Simulation summary

crystal; space group; case; method; remark; WF [eV]
Sn2RhCa; Cmcm, #63; (001) slab, 11.2 Å film; DFT (PBEsol); -; 4.07
NbRu5Si4; P4/mmm; (110) surface, 4.1 Å film; r2SCAN meta-GGA; -; 4.65
Sn4CuAu2; C2/m, #12; (110) slab, 3.9 Å film; r2SCAN meta-GGA; -; 4.37
TaRb2Cl6; Fm-3m, #225; (111) slab, 23.0 Å film; r2SCAN meta-GGA; -; 3.32
Sn2Pd3Au2; C2/m, #12; (001) slab, 6.5 Å film; DFT (PBEsol); -; 4.57
BSi2P; I-42d, #122; (110) slab, 12.3 Å film; DFT-LDA; -; 4.98
Ag3PdLa4; P4/mmm, #123; (110) slab, 10.6 Å film; DFT (PBEsol); -; 2.83
MnNi5; Cmmm; (010) surface, 5.2 Å film; PBEsol+SOC; -; 4.83
CaAg2In; -; (10-10) film, about 8 Å thick (on the ordered crystal's own axes), with Zn for the outermost Ag; HISS; -; 3.36
AlTi2; -; (010)-oriented film, about 9 Å thick, with In for the outermost Al; DFT (PBEsol); -; 4.46
AuBa2Si; R3m, #160; (11-20) slab, 4.4 Å film; r²SCAN+SOC; -; 2.45
MoZr2Mg; P4/mmm, #123; (110) slab, 4.8 Å film; HSE12s; -; 3.79
Sn2V; I4/mcm, #140; (101) slab, 4.1 Å film; r2SCAN meta-GGA; -; 4.28
AlAsO4; Cmmm, #65; (100) slab, 9.0 Å film; r²SCAN+rVV10; -; 7.80
Bi2Sn2Ca; R-3m, #166; (10-11) slab, 11.6 Å film; HSE06 hybrid DFT; -; 4.30
Cu4Co; -; (0001)-oriented film, about 10 Å thick ({111} on the underlying cubic axes), with Ag for the outermost Cu; HSE03; doubtful; 4.53
HfScP2; R-3m, #166; (10-10) slab, 10.6 Å film; DFT (PBEsol); -; 4.07
NbF4; I4/mmm; sheet, 3 layers; r²SCAN+D3(BJ); -; 5.22
Sn6AuNi; C2/m, #12; (110) slab, 9.9 Å film; DFT (PBEsol); -; 4.27
Si2Te; -; neutral Si antisite on the Te site in a sheet, 24-atom cell; DFT (PBEsol); doubtful; 4.08
CoLaGe3; I4mm, #107; (100) slab, 8.6 Å film; HSE06 hybrid DFT; -; 4.10
Fe2NbTe3; P21/m, #11; two-dimensional crystal, 2 layers; HSE06 hybrid DFT; -; 4.53
Sn3Ni3Au; Cm, #8; (010) slab, 4.0 Å film; HSE06 hybrid DFT; -; 4.61
Zn2IrMg2; C2/c, #15; (001) slab, 6.6 Å film; HSE06 hybrid DFT; -; 3.48